Computed values

Within r2SCANh, Cd(Mg) (4-fold site) in dimagnesium silicate (Mg2SiO4) (No. 36) (substituted fraction x = 1/20) is found to have a calculated widest DOS gap near the Fermi level EF of 6.051 eV and a calculated energy of the lowest unoccupied state relative to the highest occupied state of 6.051 eV. Experimentally, undoped Mg2SiO4 (forsterite, Pnma) has an optical gap of 7.5 eV (single crystal, onset of absorption, possibly excitonic, band gap may be higher, optical transmission).

Within rev-vdW-DF2, Sn(Si) in cubic inverse perovskite Ca3SiO (substituted fraction x = 1/7) is found to have a calculated energy of the lowest unoccupied state relative to the highest occupied state of 0.000 eV.

Neutral Te(i) in HgZn3Te4 (No. 25) (supercell size: 32 atoms) was studied in DFT (r2SCAN), where its maximum displacement of a host atom from its unrelaxed position equals 1.535 angstrom.

TaPd (100) (No. 129) (4.9 Å thick) was studied in CHGNet 0.3.0 (machine-learned potential), where its γ_surf equals 1.81 J/m2.

Within DFT (r2SCAN), neutral Al(Ga) (site 4 of 5) in Ga5AlSb6 (No. 6) (supercell size: 24 atoms) is found to have an average displacement of first-nearest-neighbor atoms away from the defect site of 0.009 angstrom and a maximum displacement of a host atom from its unrelaxed position of 0.011 angstrom.

Within DFT (r2SCAN), Ag2CuSbSe4 (No. 121) is found to have an enthalpy of formation of -0.16 eV atom⁻¹.

Within DFT (r2SCAN), the (0001) face of diindium selenide (In2Se) (No. 194) (5.6 Å thick) is found to have a calculated band-gap energy of 1.35 eV.

Within DFT-PBEsol, Sn3Ge3Si (Cm) is found to have a mean density of states in a window of roughly ±0.4 eV centred on EF of 0.081 states/eV per atom, an arithmetic mean of the Voigt and Reuss shear moduli of 33.36 GPa, an isotropic Young's modulus in the Voigt–Reuss–Hill (VRH) scheme of 83.48 GPa, a polycrystalline Poisson's ratio ν (Hill average) of 0.251 and an empirical-model Hv of 5.038 GPa.

Within rVV10, FePb2C6N6 (No. 147) is found to have a cell volume per atom of 16.3 Å³ per atom.

ScIn2GaN4 (No. 160) was studied in hybrid DFT (HSE06), where its calculated widest DOS gap near the Fermi level EF equals 2.418 eV and its calculated energy of the lowest unoccupied state relative to the highest occupied state equals 2.418 eV.

Within OFR2, neutral P(Al) (next to 4 P) in Ga2Al2P3As (No. 156) (32 atoms per supercell, pure elements as reference) (remark: doubtful: it includes the strain energy of another functional's geometry) is found to have a defect formation energy of 2.96 eV.

Ti5ZnSb2 (No. 140) was studied in r2SCAN+SOC (remark: doubtful: it includes the strain energy of another functional's geometry), where its enthalpy of formation equals -0.51 eV atom⁻¹.

A neutral O vacancy (site 10 of 10) in NbSeO5 (P1) (28-atom cell) was studied in DFT-PBEsol, where its average displacement of first-nearest-neighbor atoms away from the defect site equals -0.030 angstrom and its maximum displacement of a host atom from its unrelaxed position equals 2.337 angstrom.

Within PET-MAD-S 1.6 (machine-learned potential), Ag4Cu (No. 129) is found to have a cell volume per atom of 16.2 Å³ per atom.

Within HSEsol, the (111) surface of Rb2ReCl6 (Fm-3m) (23.0 Å film) (remark: not the ground state; doubtful: it includes the strain energy of another functional's geometry) is found to have a γ_surf of 0.07 J/m2.

A film, in (001) orientation, of Sr2SbBr (~10 Å thick ({100} of the parent cubic lattice)) was studied in HISS, where its ionisation energy equals 4.28 eV.